Calculated properties

According to DD-PBE0 on HSE06 geometries, N on O's site next to Sc on Zr's site in monoclinic ZrO2 (space group P21/c) (charge -1, spin 1/2, on the O site with 4 Zr at a mean 2.21 Å, about C1 symmetry) (remark: this charge is never the stable one) has a net unpaired spin on all nitrogen atoms combined of 0.80 electrons, a net unpaired spin on all oxygen atoms combined of 0.19 electrons, a net unpaired spin on all scandium atoms combined of 0.02 electrons and a net unpaired spin on all zirconium atoms combined of -0.01 electrons.